DFT results

Q: What does HISS give for the (1 0 0) facet of orthorhombic silver antimony disulfide (AgSbS$_2$) [Pnma, orthorhombic] (thickness t = 9.3 Å)?
A: The calculated band gap is 1.8 eV.
In experiments on bulk AgSbS2 (phase not stated), the band gap is 1.72 eV.

Task: estimate the HISS result for hexagonal ScAuAl [P-62c, hexagonal].
Answer: calculated band gap 0.0 eV